With AM05, we obtain for La<sub>2</sub>MnO<sub>6</sub>Sn (C2/m) (remark: doubtful) a hole eff. mass (directional harmonic avg.) of 1.168 m0.

With r2SCAN meta-GGA, we obtain for Au<sub>3</sub>Sb (P-6m2) a DOS near E<sub>F</sub> (about ±0.2 eV) of 0.343 states/eV per atom.

When BaO3Ti (P4mm) is measured, the electron mass is 6.5 m_e (n-type). With DFT (PBE), we obtain for cubic BaO<sub>3</sub>Ti (Pm-3m) (+2.4% biaxial strain in the (001) plane, other dimensions held) an effective mass of electrons of 0.64 m0.

Calculations on GeSi (R3m) (+0.5% biaxial strain in the (11-20) plane) with DFT (PBEsol) yield an average volume per atom of 21.5 Å3/atom.

With PET-OMat-S (machine-learned potential), we obtain for As<sub>3</sub>Ga<sub>4</sub>P (P3m1) (at 6 GPa) an average volume per atom of 21.3 Å3/atom.

With LAK, we obtain for a sheet of C (+2% uniaxial strain in its plane, at right angles to a shortest lattice vector) a strain energy of 10.99 meV/atom and a uniaxial stress (tension positive) of 7.004 N/m.

Calculations on AsCa<sub>2</sub>RbSe (I-4m2) with DFT (PBE) (remark: doubtful) yield a relative permittivity ε<sub>r</sub> (electronic contribution, averaged over directions) of 5.326 and a zero-frequency electronic refractive index (directional average) of 2.308.

With PET-OMat-S (machine-learned potential), we obtain for CdCu<sub>2</sub>O<sub>3</sub> (I-4m2) (remark: without LO-TO splitting) a highest-frequency Γ mode without LO–TO splitting of 450 1/cm.

Calculations on Cd2ZnTe3 (I-4m2) with DFT (PBEsol) yield an average volume per atom of 32.0 Å3/atom.

Calculations on GeHf<sub>2</sub>SiV<sub>2</sub> (P4mm) with optB88-vdW yield a DOS near E<sub>F</sub> (about ±0.2 eV) of 0.441 states/eV per atom.

With PBE+SOC, we obtain for TaNbFe4In2 (R-3m) (remark: doubtful) a DOS near E<sub>F</sub> (about ±0.2 eV) of 0.200 states/eV per atom.

With r2SCAN meta-GGA, we obtain for NiRuSi<sub>2</sub> (P4/mmm) (at 6 GPa) a computed E<sub>gap</sub> of 0.00 eV.

Calculations on Cu<sub>2</sub>MgO<sub>4</sub>Si (P-3m1) (at 3 GPa) with DFT (PBE) yield an average volume per atom of 10.7 Å3/atom.

With PET-OMat-S (machine-learned potential), we obtain for In<sub>3</sub>PSb<sub>2</sub> (P3m1) a softest optical mode frequency at q = 0 (negative if unstable) of 26.96 1/cm.

With HSE06@PBE, we obtain for MgZnSe2 (P3m1) a computed E<sub>gap</sub> of 2.64 eV.

Calculations on SnGe3Se4 (Pm) with DFT-LDA yield an average volume per atom of 22.8 Å3/atom.